Calculated properties

* Be-doped zinc-blende ZnO (8.33% of cations replaced), zero pressure, one Zn44Be4O48 SQS: HSE06 on r2SCAN+rVV10 geometries (remark: not checked against measurements) total energy relative to the wurtzite structure 21.1 meV per formula unit
* gaseous GaMe(iBu)⁺, singlet, cation of: isobutyl(methyl)gallium: ωB97X-D3(BJ) vibrational zero-point energy 4.305 eV
* polar orthorhombic (Pca21) ZrO2 with 12.5% Ge on the cation sites, the dopants clustered on neighbouring sites, cell and ions relaxed to zero stress, Zr28Ge4O64 cell, single-domain state, 1 along the long axis, 3 along P measured from the fluorite phase: DFT-r2SCAN (remark: not checked against measurements) piezoelectric tensor element e33 -1.87 C/m², piezoelectric tensor element e31 -2.12 C/m², piezoelectric tensor element e32 -1.76 C/m², piezoelectric tensor element e15 -0.43 C/m², piezoelectric tensor element e24 0.65 C/m²
* parallel bilayer of SnS2 on GaSe midway between AbbA BcA and AbbA CaB stacking, stacking notation starts at the bottom, capitals mark anions, common in-plane lattice imposed on the layers: r2SCAN+rVV10 (remark: not checked against measurements) stacking energy ΔE referenced to AbbA BcA 17.41 meV per unit cell, vdW gap d_vdW (atomic plane to atomic plane) 3.305 Å, potential step ΔV (upper minus lower vacuum) -48.5 mV
* the Σ3 (110) twist grain boundary in diamond-cubic C: DFT-r2SCAN site-to-nucleus distance of the largest interstitial site 1.76 Å
* InI⁻ formation by electron attachment to gas-phase InI2 with loss of a neutral iodine atom: r2SCAN-D4//ωB97X-D3(BJ) (remark: not checked against measurements) thermodynamic threshold (T = 0 K) 0.41 eV
* OH-terminated α-cristobalite SiO2(101), 4.9 single SiOH/nm², reaction O-Si(nPr)Cl2* + H → O-Si(nPr)Cl* + HCl (ligand's removal by a hydrogen atom; following O-H* + Si(nPr)Cl3 → O-Si(nPr)Cl2* + HCl; the grafted Si is bonded to one O of the surface), surface cell area 1.63 nm²: transition-state theory on HSE06-D3(BJ)//r2SCAN+rVV10 (remark: not checked against measurements) log10 of the gas-surface reaction rate in s⁻¹ per free site at a reactant gas pressure of 1 Torr and 100 °C -5.1, log10 of the gas-surface reaction rate in s⁻¹ per free site at a reactant gas pressure of 1 Torr and 200 °C -2.9, log10 of the gas-surface reaction rate in s⁻¹ per free site at a reactant gas pressure of 1 Torr and 300 °C -1.5, log10 of the gas-surface reaction rate in s⁻¹ per free site at a reactant gas pressure of 1 Torr and 400 °C -0.4
* gas-phase reaction LaFCl2 → LaCl2 + F: ωB97M(2)//PBE0-D3(BJ) (remark: not checked against measurements) bond-breaking enthalpy at 298 K 658.3 kJ/mol
* HBr/GaN(0001) with NH2 and NH3 on the top-layer Ga atoms in a 3:1 ratio, coverage 0.95 per nm², reacted: split into Br (unbound) and H (on N), 1 Br-H bond opened: r2SCAN+rVV10 (remark: not checked against measurements; the slab has an unscreened polarization field) energy of reactive adsorption from the gas phase, negative for exothermic adsorption -1.34 eV
* Mo(110)-(2×1) with 0.5 ML of O in threefold hollow sites, surface O atom (bonded to 3 Mo, and to Al of the adsorbate; 0.2 Å above the adsorbate-free surface's top heavy atom; one of 2 alike) beside reacted AlMe2(OiPr) (split into C4H10AlO (on Mo and O) and CH3 (on Mo)), adsorbed at an areal density of 0.89/nm²: PBEsol ΔSCF on r2SCAN+rVV10 geometries (remark: its lab check passed, but had no case like this; other products may be lower) O 1s binding energy (referenced to the Fermi level, calibrated to one measured line) 531.06 eV
* amorphous InGaZnO4 of low density (5.24 g/cm³), Ga atom (bonded to 4 O; 3.91 Å from the defect) at interstitial H (charge -1; as H on metal; nearest metals In at 1.8 Å, Zn at 2.7 Å, Zn at 2.7 Å, Ga at 2.9 Å and Ga at 3.3 Å): DFT-r2SCAN (remark: such values missed their lab check; a learned potential made the glass; usually not the lowest form at this charge) ⁷¹Ga quadrupolar coupling constant C_Q 12.0 MHz, ηQ 0.36
* SiCl4-adsorbed hydroxylated wurtzite ZnO(0001) slab with 5.6 bridging OH/nm², coverage 0.92 per nm², reacted: split into SiCl3 (on O) and Cl (on Zn), 1 Si-Cl bond opened: rev-vdW-DF2//r2SCAN+rVV10 (remark: not checked against measurements; the slab has an unscreened polarization field; other products may be lower) energy of reactive adsorption from the gas phase, negative for exothermic adsorption -3.18 eV
* La-doped zinc-blende AlN (25% of cations replaced), zero pressure, one Al36La12N48 SQS: DFT-PBEsol (remark: not checked against measurements) a-axis lattice parameter 4.651 Å
* CH2C(C)C on Ru(10-15): rev-vdW-DF2 minimum adsorbate–surface C–Ru distance 1.99 Å, longest intra-adsorbate C-C bond length 1.46 Å, C–H bond length in the adsorbate 1.10 Å
* CoSi2(111) without adsorbates, its outer trilayer consisting of one Co plane between two Si planes, surface Si atom (bonded to 3 Co and 2 Si, and to Si of the adsorbate; level with the adsorbate-free surface's top heavy atom) beside intact adsorbed SiH2, adsorbed at an areal density of 0.91/nm²: r2SCAN on r2SCAN+rVV10 geometries Si Bader charge (ground state) 0.38 e, Bader charge of Si with the core hole (hole charge included) -0.64 e
* unsupported (111) nanosheet comprising 2 cationic layers of orthorhombic Pbcn-ZrO2, Miller indices referred to a 5.0 × 5.6 × 5.2 Å cell, clean surface: HSE06 on r2SCAN+rVV10 geometries (remark: not checked against measurements; the Pbcn crystal isn't quite a minimum; it may have no barrier to the lower form; only metastable; the k-mesh can miss a band edge) bulk-referenced electron affinity (average of the two surfaces) 1.74 eV
* amorphous oxide of Ga and Zn in the atomic ratio 1:2, O atom (bonded to 4 Zn at 1.92 to 2.00 Å), quenched structure 2, no defects: LAK on r2SCAN geometries (remark: such values missed their lab check; a learned potential made the glass) ¹⁷O NMR quadrupolar coupling parameter C_Q 2.00 MHz
* atomic I adsorbed on Al-terminated Al3Ta(110): RPBE//rev-vdW-DF2 (remark: the same calculation in rev-vdW-DF2 missed its lab check on binding energies) Gibbs free energy change on adsorption (harmonic) at 200 °C and 10 Pa -1.52 eV, Gibbs free energy change on adsorption (harmonic) at 300 °C and 10 Pa -1.32 eV, Gibbs free energy change on adsorption (harmonic) at 400 °C and 10 Pa -1.12 eV
* isolated O⁰–Ga⁰ atom pair, lowest-lying state found, unrestricted orbitals: scalar-relativistic r2SCAN ⟨S²⟩ at 0.125 Å 0.75, ⟨S²⟩ at 0.15 Å 0.75, ⟨S²⟩ at 0.2 Å 0.75, ⟨S²⟩ at 0.25 Å 0.75, ⟨S²⟩ at 0.3 Å 0.75, ⟨S²⟩ at 0.35 Å 0.75
* OSG network (SiCOH) of composition Si30C10O55H30 with a third as many CH3 groups as silicon atoms, reaction Si-O + H2 → Si-H + H-O of one molecule with one Si-O bond, single reaction site picked for a low TS: breaking bond 1.63 Å, first shell of attacked Si 4 O, first shell of leaving O 2 Si, angle at leaving atom 126°: r2SCAN+rVV10 (remark: not checked against measurements; the glass is a bond-switching model) pre-reactive complex energy relative to the separated reactants (free molecule and empty glass) -0.10 eV
* N_O defect in a-In-Ga-Zn-O with a cation ratio of In:Ga:Zn = 1:1:2, 4-fold O site, pre-defect distances 1.97/2.07 Å to Zn and 2.13/2.29 Å to In: DD-PBE0 (remark: a learned potential made the glass; not checked against measurements, and a related check on crystals missed; a single hole may be bound too weakly; one site in one model) U_eff 0.11 eV
* anatase TiO2 (#141), Al-H pair (Al_Ti–H_i), charge state 0: DFT-r2SCAN Q_O (Bader, single atom at r = 2.9 Å from the defect centre) -1.27 e, Q_Ti (Bader, single atom at r = 3.1 Å from the defect centre) 2.31 e, mean QTAIM charge q(O) of 2 atoms 3.2 Å from the centre of the defect -1.18 e, mean QTAIM charge q(O) of 2 atoms 3.3 Å from the centre of the defect -1.17 e, Q_O (Bader, single atom at r = 3.5 Å from the defect centre) -1.17 e, Q_Ti (Bader, single atom at r = 3.6 Å from the defect centre) 2.33 e
* a-In–Ga–Zn–O with cation ratio In:Ga:Zn = 2:1:1, O atom (bonded to 1 In, 1 Ga and 1 Zn; 3.54 Å from the defect) at an O vacancy (charge 0; the missing O was bonded to 3 In and 1 Zn; nearest metals Zn at 1.7 Å, In at 1.8 Å, In at 2.2 Å, In at 2.6 Å and Zn at 3.5 Å): LAK on r2SCAN geometries (remark: such values missed their lab check; a learned potential made the glass) ¹⁷O NMR quadrupolar coupling parameter C_Q 5.00 MHz
* H-passivated Si(100)-2×1 surface made up of H–Si–Si–H dimers, band of the antisymmetric deformation of CH3 bonded to N (the higher in wavenumber of 2 such; one mode per cell) at the reacting site after the step Si-H* + Hf(NEtMe)4 → Si-NEtMe* + HfH(NEtMe)3, 1.2 nm² supercell: r2SCAN+rVV10 (remark: not checked against measurements; this method's intensities are noisy on Si and Ge, and weak ones by twofold or more; the product may have lower forms) IR intensity per cell with the field normal to the surface 0.2 km/mol
* B in place of one Si atom 0.6 Å below the Ni-terminated δ-Ni2Si(100) surface, axes b < a < c: RPBE on rescaled rev-vdW-DF2 geometries (remark: the same calculation in rev-vdW-DF2 missed its lab check on pure metals) segregation energy E_seg with respect to the same type of site at a depth of 3.5 Å (negative if this site is favoured) 0.28 eV
* N on O's site in amorphous In-Ga-Zn oxide (In:Ga:Zn = 3:2:1), at an O site originally bonded to Ga at 1.98 Å, Ga at 2.11 Å, In at 2.12 Å, In at 2.19 Å: DFT-HSE06 (remark: a learned potential made the glass; not checked against measurements, and a related check on crystals missed; a single hole may be bound too weakly; one site in one model) U_eff 0.08 eV
* Sn-doped GaAs (F-43m, 6.9×10²⁰ cm⁻³, 3.12% of Ga sites substituted), non-SOC calculation, ordered array of neutral impurities, host at its undoped r2SCAN lattice constants: LAK on r2SCAN geometries (remark: not checked against measurements) shift with doping of the lowest-lying state of the split conduction band minimum (CBM) -0.093 eV, spectral weight of the lowest level formed by splitting of the conduction band edge Ec 86 %, energy shift on doping of the second-lowest component of the split conduction band minimum 0.096 eV, CB-edge spectral weight in the 2nd-lowest split level 13 %
* freestanding (101)-oriented Hf0.5Zr0.5O2 thin film 8 cation layers thick, cut from the ferroelectric orthorhombic Pca2_1 phase, polar c axis, layer-by-layer Hf/Zr ordering, 5 adsorbed H2O per face per 37 Å² surface unit cell: r2SCAN+rVV10 (remark: not checked against measurements) average bond length in cation layer 7 from the positive polar surface 2.136 Å, average bond length in cation layer 8 from the positive polar surface 2.134 Å
* wurtzite-structure GaN with 25% of its cation sites occupied by Gd, σ = 0, Ga36Gd12N48 SQS (one configuration), lowest path found for P reversal of 48 f.u., no constraint on the path: HSE06 on r2SCAN+rVV10 geometries (remark: 4f levels left out) calculated band-gap energy (at the transition state) 2.57 eV
* a-In–Ga–Zn–O with cation ratio In:Ga:Zn = 2:1:2, O atom (bonded to 2 In, 1 Ga and 1 Zn at 1.87 to 2.22 Å), quenched structure 2, no defects: HSE06 on r2SCAN geometries (remark: such values missed their lab check; a learned potential made the glass) ¹⁷O NMR quadrupolar coupling parameter C_Q -1.93 MHz
* SnS2 monolayer on a polar CuInP2Se6 monolayer, √3×√3 on 1×1, 30° twist, polar layer lattice-matched by strain, its polarization P directed toward SnS2, contact at its Cu-side surface: r2SCAN+rVV10 (remark: not checked against measurements) valence band maximum relative to the vacuum above (at Γ in the supercell's folded zone) -5.677 eV, contribution of layer 1 from the bottom to the valence band maximum 100 %, contribution of layer 2 from the bottom to the valence band maximum 0.00 %, conduction band minimum relative to the vacuum above (at M in the supercell's folded zone) -5.140 eV, layer-projected weight of the conduction band minimum (CBM) on layer 1 from the bottom 5 %, layer-projected weight of the conduction band minimum (CBM) on layer 2 from the bottom 95 %
* an isolated pair of neutral Be and Ar atoms, lowest electronic state found, head-on collision, by centre-of-mass energy: scalar-relativistic Hartree-Fock (remark: not checked against measurements) r_min(E = 1000 eV) 0.2721 Å, r_min(E = 3000 eV) 0.1475 Å